First-principles data

AuRhZr2 (P4/mmm, #123) | r2SCAN | imaginary dielectric function ε_2 (interband only) at 0.5 eV 116 | imaginary dielectric function ε_2 (interband only) at 0.75 eV 95 | imaginary dielectric function ε_2 (interband only) at 1 eV 60 | imaginary dielectric function ε_2 (interband only) at 1.25 eV 28 | imaginary dielectric function ε_2 (interband only) at 1.5 eV 18 | imaginary dielectric function ε_2 (interband only) at 2 eV 9.6
InAg3 (I4/mmm, #139) | r2SCAN | imaginary dielectric function ε_2 (interband only) at 3 eV 5.6 | imaginary dielectric function ε_2 (interband only) at 5 eV 3.6
Ga5CuRh4 (P4/mmm, #123) | r2SCAN | imaginary dielectric function ε_2 (interband only) at 0.5 eV 38 | imaginary dielectric function ε_2 (interband only) at 0.75 eV 36 | imaginary dielectric function ε_2 (interband only) at 1 eV 44 | imaginary dielectric function ε_2 (interband only) at 1.25 eV 41 | imaginary dielectric function ε_2 (interband only) at 1.5 eV 25 | imaginary dielectric function ε_2 (interband only) at 2 eV 18
Cu2LaSb2O4Se2 (I4/mmm, #139) | r2SCAN+rVV10 | imaginary dielectric function ε_2 (interband only) at 3 eV 3.5 | imaginary dielectric function ε_2 (interband only) at 5 eV 4.9
Ga4Ir4Mg3 (Immm, #71) | r2SCAN | imaginary dielectric function ε_2 (interband only) at 0.5 eV 60 | imaginary dielectric function ε_2 (interband only) at 0.75 eV 46 | imaginary dielectric function ε_2 (interband only) at 1 eV 39 | imaginary dielectric function ε_2 (interband only) at 1.25 eV 32 | imaginary dielectric function ε_2 (interband only) at 1.5 eV 25 | imaginary dielectric function ε_2 (interband only) at 2 eV 20
Al3AgBa2 (Cm, #8) | r2SCAN | imaginary dielectric function ε_2 (interband only) at 0.5 eV 43 | imaginary dielectric function ε_2 (interband only) at 0.75 eV 33 | imaginary dielectric function ε_2 (interband only) at 1 eV 22 | imaginary dielectric function ε_2 (interband only) at 1.25 eV 18 | imaginary dielectric function ε_2 (interband only) at 1.5 eV 16 | imaginary dielectric function ε_2 (interband only) at 2 eV 15
K2PaTe3O12 (R-3m) | r2SCAN | imaginary dielectric function ε_2 (interband only) at 3 eV 1.4 | imaginary dielectric function ε_2 (interband only) at 5 eV 1.9
AgRh3La2Ge4 (P-4m2, #115) | r2SCAN | imaginary dielectric function ε_2 (interband only) at 3 eV 8.6 | imaginary dielectric function ε_2 (interband only) at 5 eV 7.4
Ag5MgSc4 (P4/mmm, #123) | r2SCAN | imaginary dielectric function ε_2 (interband only) at 3 eV 8.4 | imaginary dielectric function ε_2 (interband only) at 5 eV 5.4
Au6Cu6La (Immm, #71) | r2SCAN | imaginary dielectric function ε_2 (interband only) at 0.5 eV 112 | imaginary dielectric function ε_2 (interband only) at 0.75 eV 80 | imaginary dielectric function ε_2 (interband only) at 1 eV 53 | imaginary dielectric function ε_2 (interband only) at 1.25 eV 29 | imaginary dielectric function ε_2 (interband only) at 1.5 eV 21 | imaginary dielectric function ε_2 (interband only) at 2 eV 13
Pd2AuO4 (I41/a) | r2SCAN | imaginary dielectric function ε_2 (interband only) at 3 eV 11 | imaginary dielectric function ε_2 (interband only) at 5 eV 4.7
ZnAuTi4N2 (P-6m2, #187) | r2SCAN | imaginary dielectric function ε_2 (interband only) at 3 eV 14 | imaginary dielectric function ε_2 (interband only) at 5 eV 9.0
Sn4CuIrLa2 (Amm2, #38) | r2SCAN | imaginary dielectric function ε_2 (interband only) at 0.5 eV 54 | imaginary dielectric function ε_2 (interband only) at 0.75 eV 42 | imaginary dielectric function ε_2 (interband only) at 1 eV 28 | imaginary dielectric function ε_2 (interband only) at 1.25 eV 25 | imaginary dielectric function ε_2 (interband only) at 1.5 eV 22 | imaginary dielectric function ε_2 (interband only) at 2 eV 17
Al4CuPt (P4/mmm, #123) | r2SCAN | imaginary dielectric function ε_2 (interband only) at 3 eV 11 | imaginary dielectric function ε_2 (interband only) at 5 eV 5.9
Zr5Si3N (P6_3/mcm, #193) | r2SCAN | imaginary dielectric function ε_2 (interband only) at 3 eV 17 | imaginary dielectric function ε_2 (interband only) at 5 eV 12
Ni6ScAs4 (P-6m2, #187) | r2SCAN | imaginary dielectric function ε_2 (interband only) at 0.5 eV 82 | imaginary dielectric function ε_2 (interband only) at 0.75 eV 52 | imaginary dielectric function ε_2 (interband only) at 1 eV 34 | imaginary dielectric function ε_2 (interband only) at 1.25 eV 21 | imaginary dielectric function ε_2 (interband only) at 1.5 eV 17 | imaginary dielectric function ε_2 (interband only) at 2 eV 15
NiCrCaP2 (I-4m2, #119) | r2SCAN | imaginary dielectric function ε_2 (interband only) at 3 eV 8.2 | imaginary dielectric function ε_2 (interband only) at 5 eV 8.0
CsCl-type AuSc | r2SCAN | imaginary dielectric function ε_2 (interband only) at 0.5 eV 61 | imaginary dielectric function ε_2 (interband only) at 0.75 eV 23 | imaginary dielectric function ε_2 (interband only) at 1 eV 8.5 | imaginary dielectric function ε_2 (interband only) at 1.25 eV 5.2 | imaginary dielectric function ε_2 (interband only) at 1.5 eV 5.5 | imaginary dielectric function ε_2 (interband only) at 2 eV 4.9
BaMo3As3 (P63/m) | r2SCAN | imaginary dielectric function ε_2 (interband only) at 0.5 eV 26 | imaginary dielectric function ε_2 (interband only) at 0.75 eV 10 | imaginary dielectric function ε_2 (interband only) at 1 eV 8.3 | imaginary dielectric function ε_2 (interband only) at 1.25 eV 7.3 | imaginary dielectric function ε_2 (interband only) at 1.5 eV 9.2 | imaginary dielectric function ε_2 (interband only) at 2 eV 13
AlCuEr (P-62m, #189) | r2SCAN | imaginary dielectric function ε_2 (interband only) at 3 eV 13 | imaginary dielectric function ε_2 (interband only) at 5 eV 6.7
Ni2Sb3Te (Pm, #6) | r2SCAN | imaginary dielectric function ε_2 (interband only) at 0.5 eV 40 | imaginary dielectric function ε_2 (interband only) at 0.75 eV 25 | imaginary dielectric function ε_2 (interband only) at 1 eV 23 | imaginary dielectric function ε_2 (interband only) at 1.25 eV 27 | imaginary dielectric function ε_2 (interband only) at 1.5 eV 31 | imaginary dielectric function ε_2 (interband only) at 2 eV 30
PtIrRuNb (Pmmm, #47) | r2SCAN | imaginary dielectric function ε_2 (interband only) at 3 eV 34 | imaginary dielectric function ε_2 (interband only) at 5 eV 9.6
CaY2Au2 (P4/mbm) | r2SCAN | imaginary dielectric function ε_2 (interband only) at 0.5 eV 79 | imaginary dielectric function ε_2 (interband only) at 0.75 eV 44 | imaginary dielectric function ε_2 (interband only) at 1 eV 30 | imaginary dielectric function ε_2 (interband only) at 1.25 eV 30 | imaginary dielectric function ε_2 (interband only) at 1.5 eV 21 | imaginary dielectric function ε_2 (interband only) at 2 eV 11
Sc3SbTe2 (Immm, #71) | r2SCAN+rVV10 | imaginary dielectric function ε_2 (interband only) at 3 eV 9.0 | imaginary dielectric function ε_2 (interband only) at 5 eV 7.5